We ran rev-vdW-DF2 on *Al(CH3CH(CH2)CH3)(acac) → *Al(acac) + *CH3CH(CH2)CH3 over RhAl(110) (Al/Rh termination, acac = acetylacetonate) (acac: acetylacetonate) and found that its dTS(Al-C), breaking bond is 3.41 Å, its magnitude of the imaginary vibrational wavenumber at the saddle point, slab kept rigid is 13 cm⁻¹, its net Bader charge of the adsorbate at the transition state is 0.67 e and its change in forward activation energy on including zero-point energy is -0.01 eV. When the reaction Al(Me-amd)(C2H5)* → Al(Me-amd)* + C2H5* on Al-terminated θ-CuAl2(001) (Me-amd: N,N'-dimethylacetamidinate) is calculated with rev-vdW-DF2, the dTS(Al-C), breaking bond is 2.20 Å, the magnitude of the imaginary vibrational wavenumber at the saddle point, slab kept rigid is 72 cm⁻¹, the net Bader charge of the adsorbate at the transition state is -1.42 e and the change in forward activation energy on including zero-point energy is -0.04 eV.